Computed values

HSE06+D3 predicts that a sheet of In4S2Se3Te in Pm (2 layers) has a mean nearest-neighbour distance of 2.567 Å, a thickness t measured between outermost atomic centres of 16.72 Å and a mean interlayer distance of 9.884 Å.
r²SCAN gives a neutral Ta-on-V antisite in TaV2Mn3 in P4/mmm (24-atom cell, from the pure elements) a formation energy of 0.22 eV.